DFT results

When the Va$_\text{Ga}$ defect in Ga$_{2}$CaSe$_{4}$ in No. 70 (site 32h at 0.08 0.3 0.25) is calculated with r2SCAN with HSE06 band edges (remark: further charges may be stable), the charge-state transition level (2+/+) referenced to the VBM is 0.42 eV, the charge-state transition level (2+/+) under the CBM is 2.61 eV, the charge-state transition level (+/−) referenced to the VBM is 1.16 eV, the charge-state transition level (+/−) under the CBM is 1.88 eV, the charge-state transition level (2−/3−) referenced to the VBM is 1.84 eV and the charge-state transition level (2−/3−) under the CBM is 1.19 eV.
When the (010) surface of ScAgInSn in Pmmm (ending in ScIn over AgSn) is calculated with r2SCAN, the work function is 3.79 eV.
When the neutral Va$_\text{P}$ defect in monazite NdPO$_{4}$ (P-rich) is calculated with r2SCAN, the energy of formation is 12.84 eV.
When a statistically disordered mixed crystal of ZnGe$_{0.375}$Si$_{0.625}$P$_{2}$ in No. 122 is calculated with r2SCAN, the heat of formation is -0.36 eV atom⁻¹.